{"formula": "MnRhSn4", "sg": "I422, #97", "xc": "r²SCAN", "bulk modulus B_0 [GPa]": 86}